compound & symmetry & method & E_f [eV atom⁻¹] \\
\hline
AlCdSbTe & No. 160 & r²SCAN & -0.2 \\
LiTb3Al2 & P-3m1 & r²SCAN & -0.3 \\
SbTaZr & No. 62 & r²SCAN & -0.5 \\
BRh & No. 187 & r²SCAN & -0.3 \\
NiPtSn2 & No. 164 & r²SCAN & -0.4 \\
Al4Co2Mn & No. 166 & r²SCAN & -0.4 \\
CuO4Ru & No. 65 & HSE06 & -0.6 \\
CuSi4Ti2 & No. 63 & r²SCAN & -0.5 \\
AsSeSn & No. 12 & r²SCAN+rVV10 & -0.2 \\
Ge2Se3 & No. 166 & vdW-DF-cx & -0.2 \\
Mg15Si & No. 187 & r²SCAN & 0.0 \\
Ce3Si2 & No. 127 & r²SCAN & -0.6 \\